First-principles data

Mg4CdS5 [P3m1]; r²SCAN shifted to the HSE06 gap; n∞ 2.02; ε∞ 4.09; refractive index n (λ = 589 nm) 2.09; double refraction at long wavelengths 0.017; 589 nm birefringence 0.018; νd 20
Rh3 Sn1 [#194]; DFT (r2SCAN); elastic shear modulus 81.8 GPa; E 219 GPa; Poisson's ratio 0.34; volumetric mass density 11.7 g/cm3; bulk modulus B 223 GPa; universal elastic anisotropy index 0.49
Ba1 Pt9 Sr2 [#166]; DFT (r2SCAN); real permittivity ε′ at 633 nm -5.8; ε″(633 nm) 25
Hg3Ga2I2 [P2/m]; r²SCAN+rVV10; Fermi-level DOS projected onto Hg 5d orbitals (per eV per Hg atom) 0.005; Fermi-level DOS projected onto Ga 4s orbitals (per eV per Ga atom) 0.056; Fermi-level DOS projected onto Ga 4p orbitals (per eV per Ga atom) 0.37; Fermi-level DOS projected onto I 5p orbitals (per eV per I atom) 0.067
F19 Fe10 O1 [#38]; r²SCAN+U; effective DOS Nv (T = 300 K) 5.6e+20 per cm³; energy separation to the next valence band of the same spin 0.12 eV; magnitude of the VBM offset between spin channels 0.11 eV
C3 Co3 Sc2 V4 [#15]; DFT (r2SCAN); principal EFG component Vzz at the Sc site 1.63 ×10²¹ V/m²; asymmetry parameter of the electric field gradient at Sc 0.66; unsigned quadrupole coupling constant (QCC) of Sc 8.67 MHz; highest NQR transition frequency for Sc 1.77 MHz
Cr1 Ir1 La1 O6 [#163]; r²SCAN+U; unsigned quadrupole coupling constant (QCC) of Cr 2.01 MHz; highest NQR transition frequency for Cr 1.01 MHz; principal EFG component Vzz at the O site 6.00 ×10²¹ V/m²; asymmetry parameter of the electric field gradient at O 0.20; unsigned quadrupole coupling constant (QCC) of O 3.71 MHz; highest NQR transition frequency for O 1.11 MHz
ordered Rb0.5Na1.5TlI3 [#12]; r²SCAN+rVV10; principal EFG component Vzz at the Rb site -1.89 ×10²¹ V/m²; asymmetry parameter of the electric field gradient at Rb 0.27; unsigned quadrupole coupling constant (QCC) of Rb 6.09 MHz; highest NQR transition frequency for Rb 3.08 MHz; principal EFG component Vzz at the Tl site -3.11 ×10²¹ V/m²; asymmetry parameter of the electric field gradient at Tl 0.08
Ba5SrS6 [C2/m]; r²SCAN+rVV10; mean Bader basin volume V_Bader of Ba 27.5 Å3; mean Bader basin volume V_Bader of Sr 20.0 Å3; mean Bader basin volume V_Bader of S 37.2 Å3
Ba4 Bi1 Sn1 [#141]; hybrid DFT (HSE06); calculated band gap 0.00 eV
Fe15 Si1 [#221]; DFT (r2SCAN); abs. cross section per particle volume (small sphere in water, 400–700 nm) 15 μm²/μm³; abs. cross section per particle volume (small sphere in water, 700–1350 nm) 5.6 μm²/μm³
CsPrHgSe3 [Cmcm]; r²SCAN+rVV10; 11 component of the elastic stiffness tensor in Voigt notation 59.5 GPa; 12 component of the elastic stiffness tensor in Voigt notation 16.5 GPa; 13 component of the elastic stiffness tensor in Voigt notation 11.0 GPa; 22 component of the elastic stiffness tensor in Voigt notation 31.8 GPa; 23 component of the elastic stiffness tensor in Voigt notation 11.0 GPa; 33 component of the elastic stiffness tensor in Voigt notation 77.1 GPa
ordered TlBr0.8Cl0.2 [#71]; hybrid DFT (HSE06); calculated smallest valence-to-conduction band separation at the same k-point 2.75 eV; calculated electronic band gap Eg with SOC included 2.51 eV; calculated direct band gap with SOC 2.51 eV
Ir1 Si2 Y6 [#189]; DFT (r2SCAN); abs. cross section per particle volume (small sphere in water, 400–700 nm) 16 μm²/μm³; abs. cross section per particle volume (small sphere in water, 700–1350 nm) 7.0 μm²/μm³
C16H10 [#14]; r²SCAN+rVV10; 46 component of the elastic stiffness tensor in Voigt notation 0.9 GPa
LaY2Au [Pnma]; DFT (r2SCAN); formation energy per atom -0.48 eV atom⁻¹